We ran r2SCAN+rVV10 on P21/m V2O5(001) on Pnma Mg2SiO4(101) and found that its work of separation is 0.66 J m-2, its smallest cross-interface atomic separation is 1.96 Å and its interface dipole barrier is 1.79 eV.

When cubic Si(100) deposited on cubic NiO(100) is calculated with r2SCAN+rVV10, the work of separation is 1.63 J m-2, the smallest cross-interface atomic separation is 1.73 Å and the interface dipole barrier is 1.22 eV.

We ran r2SCAN+rVV10 with HSE06 band edges on the hexagonal BaAgP(0001)/orthorhombic Y3TaO7(110) interface and found that its VBO (BaAgP − Y3TaO7) is 4.28 eV and its CBO (BaAgP − Y3TaO7) is -0.05 eV.

When chlorine at an interfacial interstitial position in the NiSi0.5Ge0.5(010)/Si0.5Ge0.5(001) contact (1.62×10¹⁴ per cm²) is calculated with HSE06 (remark: a lone dopant may differ; an idealized interface; the same calculation in r2SCAN failed its lab check), the interface segregation energy with respect to a bulk-like site in Si0.5Ge0.5 is -1.50 eV, the interface segregation energy with respect to a bulk-like site in NiSi0.5Ge0.5 is -2.71 eV, the energy change on moving the impurity from the interior of Si0.5Ge0.5 to the interior of NiSi0.5Ge0.5 is 1.21 eV and the change in electron barrier height upon doping is -0.21 eV.

We ran r2SCAN+rVV10 with dielectric-dependent hybrid r2SCAN band edges on the tetragonal AgInS2(110)/cubic AlAs(110) interface (remark: not checked against measurements) and found that its VBO (AgInS2 − AlAs) is -0.62 eV and its CBO (AgInS2 − AlAs) is -1.10 eV.

When P21/m Bi2In4S9(001) on P4/nmm SnO(001) is calculated with r2SCAN+rVV10, the work of separation is 0.39 J m-2, the smallest cross-interface atomic separation is 3.09 Å and the interface dipole barrier is 0.89 eV.

When the Ca5Ag3/Si(111) interface is calculated with r²SCAN, the interfacial energy γ is 0.02 J m-2.

We ran HSE06 + spin-orbit coupling on the interface of Hg0.5Mg0.5S0.8125Se0.1875 with MgS1−xSex (x = 0.375), coherently strained to (001)-oriented InP and found that its CBO (MgS0.625Se0.375 − Hg0.5Mg0.5S0.8125Se0.1875) is 1.447 eV, its VBO (Hg0.5Mg0.5S0.8125Se0.1875 − MgS0.625Se0.375) is 0.518 eV, its calculated bandgap of Hg0.5Mg0.5S0.8125Se0.1875 is 1.861 eV and its calculated bandgap of MgS0.625Se0.375 is 3.826 eV.

When the TiO2(101) [I41/amd]/cubic GaSb(110) interface is calculated with r2SCAN+rVV10 with HSE06 band edges, the VBO (TiO2 − GaSb) is -2.95 eV and the CBO (TiO2 − GaSb) is 0.03 eV.

When a-Hf0.9Y0.1O1.95 deposited on 4H-SiC is calculated with r2SCAN with hybrid band edges (remark: a learned potential made the glass), the VBO (4H-SiC − Hf0.9Y0.1O1.95) is 2.115 eV.

When a-Zr0.7Si0.3O2 deposited on Si is calculated with dielectric-dependent PBE0 (remark: a learned potential made the glass; this method failed its lab check), the calculated gate dielectric bandgap is 6.225 eV.

We ran HSE06 + spin-orbit coupling on In0.0625Al0.9375As0.3125P0.6875/GaAs on GaAs(001) and found that its CBO (GaAs − In0.0625Al0.9375As0.3125P0.6875) is 0.165 eV, its VBO (In0.0625Al0.9375As0.3125P0.6875 − GaAs) is -0.776 eV, its calculated bandgap of In0.0625Al0.9375As0.3125P0.6875 is 1.915 eV and its calculated bandgap of GaAs is 1.304 eV.